crystal  symmetry  case  method  result
CdGeNAs  P3m1  at the lattice parameters of CdGeNSb  PBE  min. optical phonon freq. at Γ (imag. as negative) 69.21 cm^-1
InGa₂Al₃P₆  Pm  -  PBEsol  min. optical phonon freq. at Γ (imag. as negative) 58.75 cm^-1; average ε_∞ 9.501; static refractive index n(0) averaged over directions 3.082
SnBi₂Se₄  I-4m2  -  PET-OMat-S (machine-learned potential)  min. optical phonon freq. at Γ (imag. as negative) -79.03 cm^-1
C15 LaNi₂  -  (001) plane strained biaxially by -3%  PBE  min. optical phonon freq. at Γ (imag. as negative) 93.99 cm^-1